First-principles data

| crystal | space group | functional | anisotropy constant K [MJ/m³] | magneto-crystalline anisotropy energy E_MCA [meV per magnetic atom] |
|---|---|---|---|---|
| RbAg2FeV2O8 | P-3 | r2SCAN with spin–orbit coupling | -0.21 | -0.25 |